trigonal BaSi$_{2}$, at 4 GPa | PBEsol | ΔV/V$_{0}$: -6.072 %
YSc$_{2}$Ga$_{2}$N$_{5}$ (R$\bar{3}$m, No. 166), using the YSc$_{2}$In$_{2}$N$_{5}$ cell parameters | PBEsol | mean nearest-neighbour (NN) spacing: 2.293 Å | mean distance d$_{avg}$ of the 6 nearest atoms from the Ga site: 2.268 Å
SrAg$_{2}$ZrTe$_{4}$ (Cmm2, No. 35) | AM05 | ΔH$_{f}$: -0.68 eV/atom
Zn$_{2}$NCl (P3m1, No. 156) | PBE+D3(BJ) (remark: without LO-TO splitting) | top zone-centre optical mode: 585 cm⁻¹
EuScNi$_{4}$B$_{4}$ (P4mm, No. 99) | PBE+U | cell volume per atom: 12.0 A^3/atom
CsCrSn$_{3}$O$_{8}$ (Cm, No. 8) | PBE+U | ΔH$_{f}$: -2.14 eV/atom
NiPS$_{3}$, freestanding sheet, in-plane ε$_{xx}$ = ε$_{yy}$ = +4.5% | optB88-vdW (remark: doubtful) | electron work function: 5.36 eV
Ga$_{2}$Al$_{3}$BP$_{6}$ (P3m1, No. 156) | PBE | computed smallest direct gap: 0.609 eV